{"formula": "FeNiCu₂ intermetallic", "sg": "P4mm, No. 99", "xc": "r²SCAN+rVV10", "magnetization M [μ_B/atom]": 0.86}
{"formula": "Co3PtN", "sg": "Pm-3m", "case": "+1% biaxial strain in the (001) plane", "xc": "PBEsol", "magnetization M [μ_B/atom]": 1.00}
{"formula": "ordered Ba₀.₅Sr₀.₅NiO₃", "sg": "Fm3̄m, No. 225", "xc": "r²SCAN", "remark": "doubtful", "magnetization M [μ_B/atom]": 0.28}
{"formula": "Ba₂CrVSO₅", "sg": "I4mm, No. 107", "case": "keeping the Ba₂CrNbSO₅ lattice", "xc": "WC", "magnetization M [μ_B/atom]": 0.30}
{"formula": "FeGa₂Se₄ (iron gallium selenide)", "sg": "P4̄2m, No. 111", "xc": "r²SCAN", "remark": "not the ground state", "magnetization M [μ_B/atom]": 0.57}
{"formula": "CuNiO₂ (copper nickel oxide)", "sg": "C2/m, No. 12", "case": "ε_biax = -0.5% in the (001) plane", "xc": "HSE06", "remark": "doubtful", "magnetization M [μ_B/atom]": 0.25}
{"formula": "Co2CuAl", "sg": "Fmmm", "xc": "LDA", "magnetization M [μ_B/atom]": 0.46}
{"formula": "Mn₄Ni₄BiSb₃ (manganese nickel bismuth antimonide)", "sg": "P4̄3m, No. 215", "xc": "TM", "magnetization M [μ_B/atom]": 1.33}
{"formula": "CoNi₇ intermetallic", "sg": "Fm3̄m, No. 225", "xc": "PBEsol+SOC", "magnetization M [μ_B/atom]": 0.72}
{"formula": "MnCdSe₂ (manganese cadmium selenide)", "sg": "R3̄m, No. 166", "xc": "AM05", "magnetization M [μ_B/atom]": 0.63}
{"formula": "Sr6AlFeO2", "sg": "Fm-3m", "case": "-1.5% uniaxial strain along [111], other dimensions held", "xc": "optB88-vdW+U", "magnetization M [μ_B/atom]": 0.19}
{"formula": "CeRuAsO", "sg": "P4/nmm", "xc": "LDA", "magnetization M [μ_B/atom]": 0.14}
{"formula": "V₃GaO₈ (vanadium gallium oxide)", "sg": "Cm, No. 8", "case": "-3.6% uniaxial deformation along [010]", "xc": "mBEEF", "magnetization M [μ_B/atom]": 0.17}
{"formula": "NdIrSi₃ (neodymium iridium silicide)", "sg": "I4mm, No. 107", "case": "keeping the NdCoSi₃ lattice", "xc": "PBEsol+U", "magnetization M [μ_B/atom]": 0.61}
{"formula": "Na₂NiO₂ (sodium nickel oxide)", "sg": "R3̄m, No. 166", "xc": "HISS", "remark": "doubtful: it relaxed to a cell whose proportions differ from the given one's by over 8%", "magnetization M [μ_B/atom]": 0.40}
{"formula": "NbNiCo₄ intermetallic", "sg": "F4̄3m, No. 216", "xc": "r²SCAN", "magnetization M [μ_B/atom]": 1.05}